{"compound": "CsTlCuCl6", "space_group": "C2", "method": "r²SCAN+rVV10", "electron effective mass at 2° from [101] [m_0]": 6.8, "electron m* (∥ b) [m_0]": 8.7, "electron effective mass at 5° from [10−1] [m_0]": 33}
{"compound": "RbCdMnCl5", "space_group": "C2/c, No. 15", "method": "r²SCAN+U+rVV10", "electric field gradient Vzz at Mn [×10²¹ V/m²]": 1.77, "EFG asymmetry (Mn)": 0.90, "magnitude of CQ(Mn) [MHz]": 14.2, "highest nuclear quadrupole resonance frequency of manganese [MHz]": 3.81}
{"compound": "YSc5N6", "space_group": "C2/m, No. 12", "method": "r²SCAN", "average Bader charge of Y [e]": 1.95, "average Bader charge of Sc [e]": 1.88, "average Bader charge of N [e]": -1.90}
{"compound": "Ca2ScPt3Si4", "space_group": "P-4m2, No. 115", "method": "r²SCAN", "unscreened intraband plasma energy [eV]": 4.25, "minimum Drude plasma frequency over polarization directions [eV]": 3.18, "lowest plasmon energy ħω_pl [eV]": 16.88, "plasmonic FOM (−Re ε/Im ε) at 633 nm": 0.09, "absorptance averaged over the solar spectrum in the opaque limit [%]": 43, "visible transmittance T_vis at a film thickness of 10 nm [%]": 29}
{"compound": "MnVS3", "space_group": "P21/m, No. 11", "method": "r²SCAN", "closest V–S contact distance [Å]": 2.28, "closest Mn–S contact distance [Å]": 2.34}
{"compound": "RbMgBe3F9", "space_group": "P-6c2, No. 188", "method": "r²SCAN", "energy separation ΔE to the next valence band [eV]": 0.00}
{"compound": "Na6Fe2(CO3)4(SO4)", "space_group": "Fddd, No. 70", "method": "r²SCAN+U", "44 component of the elastic stiffness tensor in Voigt notation [GPa]": 32.2, "55 component of the elastic stiffness tensor in Voigt notation [GPa]": 30.2, "66 component of the elastic stiffness tensor in Voigt notation [GPa]": 29.9}
{"compound": "Sc2RuAg", "space_group": "Fm-3m, No. 225", "method": "r²SCAN", "11 component of the elastic stiffness tensor in Voigt notation [GPa]": 168, "12 component of the elastic stiffness tensor in Voigt notation [GPa]": 98.4, "44 component of the elastic stiffness tensor in Voigt notation [GPa]": 45.3}
{"compound": "BaPbIn2Br6", "space_group": "R3", "method": "r²SCAN+rVV10", "formation energy from the elements [eV atom⁻¹]": -1.3}
{"compound": "InAlTe3", "space_group": "Cc", "method": "r²SCAN+rVV10", "energy separation ΔE to the next valence band [eV]": 0.11}
{"compound": "Zr3Cr8Al", "space_group": "P1, No. 1", "method": "r²SCAN", "Fermi-level density of states [per eV per atom]": 0.71}
{"compound": "ZrNiGa2", "space_group": "I4mm, No. 107", "method": "r²SCAN", "mean Bader basin volume V_Bader of Zr [Å3]": 14.2, "mean Bader basin volume V_Bader of Ni [Å3]": 14.7, "mean Bader basin volume V_Bader of Ga [Å3]": 16.0}